First-principles data

orthorhombic Ho3GaS6 (#36) by r2SCAN => volume 22 Å³ per atom
orthorhombic LiGdO2 (#62) by r2SCAN => volume 13 Å³ per atom
hexagonal GaZr3N2 (#194) by r2SCAN => volume 15 Å³ per atom
Sr5Pt2Ag (I4/mcm) by r2SCAN => volume 32 Å³ per atom